Calculated properties

Formula	Case	Theory	Remark	Result
a Ga dangling bond (backed by three N) near the interface of Al2O3 on Al0.25Ga0.75N(0001)	0.8 Å into the Al0.25Ga0.75N from interface 1, the Ga face, (0001), of Al0.25Ga0.75N against Al2O3	HSE06	one site in one model; this method failed its lab check on Si and SiC	trap energy E_T − E_V for the +1/0 transition, with respect to the Al0.25Ga0.75N valence band 3.00 eV; trap depth below the Al0.25Ga0.75N conduction band edge, +1/0 transition 0.72 eV; ε(+1/0) − E_VBM, a-Al2O3 3.22 eV; CTL (+1/0) depth below the a-Al2O3 CBM 2.22 eV; trap energy E_T − E_V for the 0/-1 transition, with respect to the Al0.25Ga0.75N valence band 3.42 eV; trap depth below the Al0.25Ga0.75N conduction band edge, 0/-1 transition 0.30 eV
interstitial H near the interface of Si3N4 with Al0.25Ga0.75N of either polarity	5.0 Å into the amorphous Si3N4 from interface 1, the metal face, (0001), of Al0.25Ga0.75N against Si3N4, bonded to 1 N at charge +1, bonded to 1 Si at charge -1	HSE06	one site in one model; one charge is only metastable; its depth differs with its charge; this method missed its lab check	trap energy E_T − E_V for the +1/0 transition, with respect to the Al0.25Ga0.75N valence band 4.87 eV; trap depth below the Al0.25Ga0.75N conduction band edge, +1/0 transition -1.15 eV; ε(+1/0) − E_VBM, a-Si3N4 4.33 eV; CTL (+1/0) depth below the a-Si3N4 CBM 0.11 eV
N dangling bond (backed by three Ga) with added H near the interface of SiO2 on the polar faces of Al0.25Ga0.75N	N-face Al0.25Ga0.75N(000-1)/SiO2, interface no. 2, 1.1 Å on the Al0.25Ga0.75N side	HISS	one site in one model; a lower structure may be missing; the same calculation in HSE06 missed its lab check	trap energy E_T − E_V for the +1/0 transition, with respect to the Al0.25Ga0.75N valence band 0.71 eV